First-principles data

HSE run on PbCaI₄ in P2/m, #10 (remark: doubtful: it includes the strain energy of another functional's geometry) finished: energy of mixing ΔE_mix (reference states: PbI₂ and CaI₂, both in space group P-3m1) = -1.669 meV atom⁻¹